Calculated properties

r2SCAN+rVV10//rev-vdW-DF2 run on an adlayer of atomic Si on Si-terminated NiSi2(111), 1.15 nm² cell (remark: not checked against measurements) finished: mean formation energy per adsorbate (0.9 per nm², against SiH4(g) and H2(g)) = 0.02 eV, mean formation energy per adsorbate (2.6 per nm², against SiH4(g) and H2(g)) = 0.08 eV, mean formation energy per adsorbate (7.8 per nm², against SiH4(g) and H2(g)) = 0.00 eV, mean formation energy per adsorbate (15.6 per nm², against SiH4(g) and H2(g)) = -0.02 eV
rev-vdW-DF2 run on NH2-covered Ni/Si-terminated NiSi(010) (b < a < c setting), surface cell area 1.16 nm² (remark: not checked against measurements; the surface itself rearranges; lies above a mixture of thinner and denser layers in rev-vdW-DF2; may be far too high, as forms that rebuild the surface were set aside) finished: mean formation energy per adsorbate (13.0 per nm², against NH3(g) and H2(g)) = -0.24 eV
optB88-vdW//rev-vdW-DF2 run on layer of adsorbed SiH3 on Si-terminated hexagonal MoSi2(10-11), surface cell area 1.07 nm² (remark: not checked against measurements) finished: mean formation energy per adsorbate (0.9 per nm², against SiH4(g) and H2(g)) = -0.71 eV, mean formation energy per adsorbate (2.8 per nm², against SiH4(g) and H2(g)) = -0.54 eV, mean formation energy per adsorbate (3.7 per nm², against SiH4(g) and H2(g)) = -0.53 eV
optB88-vdW//rev-vdW-DF2 run on an adlayer of atomic H on Mo(110), 1.12 nm² cell finished: mean formation energy per adsorbate (0.9 per nm², against H2(g)) = -0.67 eV, mean formation energy per adsorbate (2.7 per nm², against H2(g)) = -0.69 eV, mean formation energy per adsorbate (5.3 per nm², against H2(g)) = -0.68 eV, mean formation energy per adsorbate (8.0 per nm², against H2(g)) = -0.70 eV, mean formation energy per adsorbate (10.7 per nm², against H2(g)) = -0.69 eV, mean formation energy per adsorbate (14.3 per nm², against H2(g)) = -0.68 eV
r2SCAN+rVV10//rev-vdW-DF2 run on B adlayer on the Rh(211) surface, surface cell area 1.07 nm² (remark: the slab's lower magnetic state isn't used) finished: mean formation energy per adsorbate (0.9 per nm², against BH3(g) and H2(g)) = -2.36 eV
rev-vdW-DF2 run on atomic fluorine adsorbed as a layer on Si-terminated Mo5Si3(110), surface cell area 1.01 nm² (remark: not checked against measurements; the surface itself rearranges; at best metastable in rev-vdW-DF2) finished: mean formation energy per adsorbate (15.9 per nm², against F2(g)) = -3.54 eV
optB88-vdW//rev-vdW-DF2 run on Br adlayer on the Si-terminated t-WSi2(112) surface, surface cell area 1.24 nm² (remark: not checked against measurements; the surface itself rearranges; may be far too high, as forms that rebuild the surface were set aside) finished: mean formation energy per adsorbate (10.5 per nm², against Br2(g)) = -1.24 eV
RPBE//rev-vdW-DF2 run on Ni-terminated (100) surface of δ-phase Ni2Si with adsorbed P atoms (lattice axes b < a < c), surface cell area 1.05 nm² (remark: not checked against measurements; the surface itself rearranges) finished: mean formation energy per adsorbate (11.5 per nm², against PH3(g) and H2(g)) = -0.35 eV